Calculated properties

gaseous CH3CF2 (name: 1,1-difluoroethyl radical) was studied in binary-encounter-Bethe (BEB) theory on Hartree-Fock orbitals with an ωB97M-V threshold (remark: not checked against measurements), where its peak position of the electron-impact ionization cross section equals 101 eV.
Within binary-encounter-Bethe (BEB) theory on Hartree-Fock orbitals with an ωB97M-V threshold, gaseous C2F (name: fluoroethynyl radical) (remark: not checked against measurements) is found to have a peak position of the electron-impact ionization cross section of 90 eV.
gaseous HiPr-fmd (name: N,N'-diisopropylformamidine) was studied in binary-encounter-Bethe (BEB) theory on Hartree-Fock orbitals with an ωB97M-V threshold (remark: not checked against measurements), where its peak position of the electron-impact ionization cross section equals 77 eV.
Within binary-encounter-Bethe (BEB) theory on Hartree-Fock orbitals with an ωB97M-V threshold, gaseous SnH2F (name: fluorodihydridotin) (remark: not checked against measurements) is found to have a peak position of the electron-impact ionization cross section of 72 eV.
gaseous CH2Cl (name: chloromethyl radical) was studied in binary-encounter-Bethe (BEB) theory on Hartree-Fock orbitals with an ωB97M-V threshold (remark: not checked against measurements), where its peak position of the electron-impact ionization cross section equals 72 eV.
gaseous CH3CF3 (name: 1,1,1-trifluoroethane) was studied in binary-encounter-Bethe (BEB) theory on Hartree-Fock orbitals with an ωB97M-V threshold (remark: not checked against measurements), where its peak position of the electron-impact ionization cross section equals 110 eV.
gaseous CH2FCH2F (name: 1,2-difluoroethane) was studied in binary-encounter-Bethe (BEB) theory on Hartree-Fock orbitals with an ωB97M-V threshold (remark: not checked against measurements), where its peak position of the electron-impact ionization cross section equals 102 eV.
gaseous C6F6 (name: hexafluorobenzene) was studied in binary-encounter-Bethe (BEB) theory on Hartree-Fock orbitals with an ωB97M-V threshold (remark: not checked against measurements), where its peak position of the electron-impact ionization cross section equals 110 eV.